First-principles data

Calculations on the gas-phase dissociative electron attachment e⁻ + IrBr(CO) → IrBr⁻ + CO with B2GP-PLYP-D3(BJ)//ωB97X-D3(BJ) (remark: not checked against measurements; a ground state's spin is unsure) yield a thermochemical onset at 0 K of 0.73 eV.

Calculations on the PtF₂ + O⁺ + 2e⁻ channel in the electron ionization of gas-phase PtOF₂ with B2GP-PLYP-D3(BJ)//ωB97X-D3(BJ) (remark: not checked against measurements) yield a thermochemical onset at 0 K of 16.10 eV.

With ωB97M-V//ωB97X-D3(BJ), we obtain for the gas-phase ion-pair formation e⁻ + AlH2(iBu) → AlH2⁻ + iBu⁺ (rearranged) + e⁻ (remark: not checked against measurements) a thermochemical onset at 0 K of 8.64 eV.

Calculations on gas-phase dissociative attachment (e + SiF(OH) → OH + SiF⁻) with CCSD(T)//ωB97X-D3(BJ) (remark: not checked against measurements) yield a thermochemical onset at 0 K of 4.68 eV.

Calculations on the gas-phase dissociative ionization e⁻ + RuBr(CO)2 → Ru(CO)2⁺ + Br + 2 e⁻ with PBE0-D3(BJ)//ωB97X-D3(BJ) (remark: not checked against measurements) yield a thermochemical onset at 0 K of 10.96 eV.

With ωB97M-V//ωB97X-D3(BJ), we obtain for the gas-phase electron-impact dissociative ionization e + C₂F₅I → CF₂ICF₂⁺ + F + 2e (parent molecule: pentafluoroiodoethane) a thermochemical onset at 0 K of 13.72 eV.

Calculations on the gas-phase dissociative ionization e⁻ + Mo(allyl)(CO) → Mo(allyl)⁺ + CO + 2 e⁻ with ωB97M-V//ωB97X-D3(BJ) (remark: not checked against measurements; a ground state's spin is unsure) yield a thermochemical onset at 0 K of 7.37 eV.

With CCSD(T)//ωB97X-D3(BJ), we obtain for the gas-phase dissociative electron attachment e⁻ + AlMe2(PH3) → AlMe(PH3)⁻ + CH3 (remark: not checked against measurements) a thermochemical onset at 0 K of 2.06 eV.

Calculations on the electron-impact fragmentation of GeF₂(NH₂)₂ gas into the cation GeF(NH₂)₂⁺ and the atomic anion F⁻ with B2GP-PLYP-D3(BJ)//ωB97X-D3(BJ) (remark: not checked against measurements) yield a thermochemical onset at 0 K of 9.28 eV.

Calculations on the gas-phase dissociative ionization e⁻ + (CH2SiCl2)2 → C2H4Cl3Si2⁺ (SMILES Cl[Si]1C[Si](Cl)(Cl)C1) (rearranged) + Cl + 2 e⁻ (parent molecule: 1,1,3,3-tetrachloro-1,3-disilacyclobutane) with r2SCAN-D4//ωB97X-D3(BJ) (remark: not checked against measurements) yield a thermochemical onset at 0 K of 11.91 eV.

With B2GP-PLYP-D3(BJ)//ωB97X-D3(BJ), we obtain for the gas-phase ion-pair formation e⁻ + Nb(OEt) → Nb⁺ + OEt⁻ + e⁻ (remark: not checked against measurements; an atom's spin-orbit lowering may be too small) a thermochemical onset at 0 K of 9.38 eV.

Calculations on the gas-phase ion-pair formation e⁻ + RuMe3 → RuMe2⁺ + CH3⁻ + e⁻ with r2SCAN-D4//ωB97X-D3(BJ) (remark: not checked against measurements) yield a thermochemical onset at 0 K of 9.75 eV.

Calculations on gas-phase dissociative attachment (e + Ru(CO)₂(N₂) → CO + Ru(CO)(N₂)⁻) with r2SCAN-D4//ωB97X-D3(BJ) (remark: not checked against measurements) yield a thermochemical onset at 0 K of 0.53 eV.

Calculations on the gas-phase ion-pair formation e⁻ + BCl(OH)2 → B(OH)2⁺ + Cl⁻ + e⁻ with CCSD(T)//ωB97X-D3(BJ) (remark: not checked against measurements) yield a thermochemical onset at 0 K of 8.48 eV.

Calculations on the gas-phase dissociative electron attachment e⁻ + HCOOH → HOCH + O⁻ (parent molecule: formic acid) with CCSD(T)//ωB97X-D3(BJ) (remark: not checked against measurements) yield a thermochemical onset at 0 K of 6.08 eV.

Calculations on the gas-phase ion-pair formation e⁻ + AlH2(NEtMe) → AlH(NEtMe)⁺ + H⁻ + e⁻ with PBE0-D3(BJ)//ωB97X-D3(BJ) (remark: not checked against measurements) yield a thermochemical onset at 0 K of 9.12 eV.